formula  space group  theory  result
Co4Ga3Sn  R-3m, No. 166  DFT (r2SCAN)  N(EF) including spin-orbit coupling 0.28 per eV per atom
Y15HfO24  C2  DFT (r2SCAN)  average QTAIM charge of Y 2.18 e; average QTAIM charge of Hf 2.67 e; average QTAIM charge of O -1.48 e
K3EuGe3O8(OH)2  Pnma, No. 62  DFT (r2SCAN)  effective density of states in the valence band at room temperature 6.6e+20 cm⁻³; energy separation to the next valence band of the same spin 0.00 eV; energy separation between the spin-up and spin-down valence-band maxima 0.87 eV
La6Pd2Al  Immm, No. 71  DFT (r2SCAN)  average QTAIM charge of La 0.84 e; average QTAIM charge of Pd -1.70 e; average QTAIM charge of Al -1.62 e
La2NiRu  Amm2, No. 38  DFT (r2SCAN)  ε′(633 nm) -4.1; optical dielectric constant (imaginary part, 633 nm) 28
wurtzite-stannite Cu2HgSiS4  -  DFT (r2SCAN)  second-order elastic constant C11 121 GPa; second-order elastic constant C12 61.1 GPa; second-order elastic constant C13 53.4 GPa; second-order elastic constant C22 115 GPa; second-order elastic constant C23 49.4 GPa; second-order elastic constant C33 154 GPa
Pr2Ni12As7  P-6, No. 174  DFT (r2SCAN)  partial DOS of Pr 5d states at EF per eV and Pr atom 0.45; partial DOS of Ni 3d states at EF per eV and Ni atom 0.53; partial DOS of As 4s states at EF per eV and As atom 0.022; partial DOS of As 4p states at EF per eV and As atom 0.26
CaMgAu2Ga  I-4m2  DFT (r2SCAN)  ε′(633 nm) -19; optical dielectric constant (imaginary part, 633 nm) 11